## wurtzite cadmium selenide [P63mc, hexagonal], Gd substituting for Cd (Gd_Cd), in the growth that favours it most
r2SCAN+rVV10 with HSE06 band edges results
remark: further charges may be stable
E_form at the VBM (q = +1): -0.35 eV
E_form at the VBM (q = 0): 1.21 eV

## chalcopyrite silver indium telluride, on the r2SCAN+rVV10 structure
evGW0 results
calculated bandgap energy: 1.20 eV
observed: band gap = 1.0 eV

## CaAuZnAl2 [Imm2]
DFT (r2SCAN) results
magnitude of e²qQ/h at the Au site: 139 MHz
highest pure quadrupole resonance frequency of gold: 73.1 MHz

## CsHgPuS3 [Cmcm, orthorhombic]
r2SCAN+rVV10 results
magnitude of e²qQ/h at the Hg site: 244 MHz
highest pure quadrupole resonance frequency of mercury: 122 MHz

## EuNi4B [P6/mmm, hexagonal]
r2SCAN+U results
Curie temp.: 70 K
magnetic transition temperature from mean-field theory (MFT): 105 K
ΘCW: 105 K
energy span of the magnon dispersion: 12 meV

## Ca3SnTe4 [P4/mmm, tetragonal], electrons
HSE06+SOC results
Seebeck coefficient S at T = 600 K and doping concentration 1e+21 cm⁻³: -46 uV/K

## tungsten dinitride [Fd-3m, cubic], vanadium substituting for W
hybrid DFT (HSE06) results
remark: further charges may be stable
(0/-) CTL above the VBM: 0.42 eV
(0/-) CTL below the CBM: 0.95 eV

## Y3Au2Ga7 [Cmmm]
DFT (r2SCAN) results
principal component of the electric field gradient at the gold site: -5.09 ×10²¹ V/m²
EFG asymmetry (Au): 0.69
magnitude of e²qQ/h at the Au site: 67.3 MHz
highest pure quadrupole resonance frequency of gold: 36.2 MHz

## SrAu2Si2 [I4/mmm]
DFT (r2SCAN) results
principal component of the electric field gradient at the gold site: -5.80 ×10²¹ V/m²
EFG asymmetry (Au): 0.00

## Ni5Rh2Cu2 [C2/m, monoclinic]
r2SCAN+SOC results
magnetocrystalline anisotropy K: 0.070 MJ/m³
E_MCA: 0.0065 meV per magnetic atom

## ScNiRu2C [P4/mmm]
r2SCAN+SOC results
Ni orbital moment for magnetization along the c axis: 0.012 Bohr magnetons
Ru orbital moment for magnetization along the c axis: 0.010 Bohr magnetons
C orbital moment for magnetization along the c axis: 0.002 Bohr magnetons
μ_orb of Ni (spins ∥ a): 0.003 Bohr magnetons

## murdochite-type Ni6MnO8 [Fm-3m, cubic]
DFT (r2SCAN) results
ΘCW: -382 K

## lanthanum zirconate pyrochlore, vacancy on the Zr sublattice (V_Zr), in the growth that favours it most
r2SCAN with HSE06 band edges results
E_form at the VBM (q = +4): 1.09 eV
E_form at the VBM (q = +3): 2.02 eV

## Co4RhAl5 [P4/mmm]
DFT (r2SCAN) results
ΘCW: -46 K

## Nb2Co2Ga [P4/mbm, tetragonal]
r2SCAN+SOC results
magnetocrystalline anisotropy K: 0.52 MJ/m³
E_MCA: 0.12 meV per magnetic atom

## BeGeAsP [Cc]
DFT (r2SCAN) results
Be root mean square displacement (1D RMSD) at 298 K: 0.088 Å
Ge root mean square displacement (1D RMSD) at 298 K: 0.075 Å
As root mean square displacement (1D RMSD) at 298 K: 0.074 Å
P root mean square displacement (1D RMSD) at 298 K: 0.075 Å

## VWNiIr [Pmmm, orthorhombic], 193Ir Mössbauer spectrum
DFT (r2SCAN) results
electric quadrupole splitting at the iridium nucleus: -1.92 mm/s
principal component of the electric field gradient at the iridium site: -11.8 ×10²¹ V/m²
EFG asymmetry (Ir): 0.58

## Li2MnSnS4 [Pc, monoclinic]
DFT (r2SCAN) results
r.m.s. amplitude of vibration of lithium parallel to the a axis at 298 K: 0.152 Å
b-axis RMS displacement of Li at 298 K: 0.148 Å
rms displacement of Li along c at 298 K: 0.148 Å
r.m.s. amplitude of vibration of manganese parallel to the a axis at 298 K: 0.124 Å
b-axis RMS displacement of Mn at 298 K: 0.119 Å
rms displacement of Mn along c at 298 K: 0.125 Å

## Sr2GeTe2S2 [P21/m, monoclinic], holes
HSE06+SOC results
Seebeck coefficient S at T = 600 K and doping concentration 1e+21 cm⁻³: 40 uV/K

## Sc2Ti2BiSb [I4mm, tetragonal]
r2SCAN+SOC results
orbital magnetic moment of titanium with spins along [110]: -0.023 Bohr magnetons

## Pb3SnTe4 [Pm-3m], electrons
HSE06+SOC results
peak τ-scaled power factor σS²/τ at 300 K: 4.8 ×10¹⁰ W/(m K² s)
peak τ-scaled power factor σS²/τ at 600 K: 19 ×10¹⁰ W/(m K² s)
peak τ-scaled power factor σS²/τ at 900 K: 45 ×10¹⁰ W/(m K² s)

## Ti3Fe4Si4 [Immm, orthorhombic]
DFT (r2SCAN) results
remark: With all its spins parallel, the crystal lies 8.9 meV per spin above this order in r2SCAN, which is far less than in the model. So its spins don't follow the model, and none of these values can be relied on
antiferromagnetic transition temperature: 431 K
ΘCW: 605 K

## Th2Fe17 [R-3m, rhombohedral]
r2SCAN+SOC results
Th orbital moment for magnetization along the c axis: -0.066 Bohr magnetons
μ_orb of Th (spins ∥ a): -0.069 Bohr magnetons

## FeRh4ZnAl2 [P4/mmm]
r2SCAN+SOC results
magnetocrystalline anisotropy K: 0.13 MJ/m³

## Zn0.933Ru0.067Se [F-43m, cubic], random alloy
hybrid DFT (HSE06) results
calculated bandgap energy: 0.73 eV

## rutile TiO2 [P42/mnm], on the r2SCAN structure
G0W0 from HSE06 results
calculated minimum direct band gap: 3.61 eV
observed: smallest direct gap = 3.2 eV (rutile)

## Ti2IrS6 [C2/m, monoclinic]
r2SCAN+rVV10 results
magnitude of e²qQ/h at the Ir site: 320 MHz
highest pure quadrupole resonance frequency of iridium: 160 MHz

## MnRuO4 [I41md]
r2SCAN+U results
net spin moment: 0.00 Bohr magnetons per atom

## CaLa2Ru [R3m, rhombohedral]
DFT (r2SCAN) results
worst-axis ρ0λ: 37.0 ×10⁻¹⁶ Ω m²
degree of spin polarization of the current: 11 %

## CsVOF3 [Pbam, orthorhombic], at 300 K
r2SCAN+U results
percentage of the inverse lifetime of heat-carrying phonons due to four-phonon collisions: 10
percentage of κ_lat carried by phonon coherences: 19

## Ca2CuAu3Ga4 [P-4m2]
DFT (r2SCAN) results
C44: 14.7 GPa

## TaPtTe5 [Cmcm, orthorhombic], electrons
r2SCAN+SOC results
remark: The undoped crystal's own electrons and holes change the coefficient by 10 μV/K or more up to 10²⁰ per cm³ at 300 K, up to 10²⁰ at 600 K and up to 10²¹ at 900 K, and the second set's often at heavier doping and lower temperature too. Those values, of which some even have their sign reversed, hang on the overlap, and on giving electrons and holes the same relaxation time. r2SCAN can close a real gap
Seebeck coefficient S at T = 900 K and doping concentration 1e+18 cm⁻³: 7 uV/K
Seebeck coefficient S at T = 900 K and doping concentration 1e+19 cm⁻³: 7 uV/K
Seebeck coefficient S at T = 900 K and doping concentration 1e+20 cm⁻³: 8 uV/K
Seebeck coefficient S at T = 900 K and doping concentration 1e+21 cm⁻³: 10 uV/K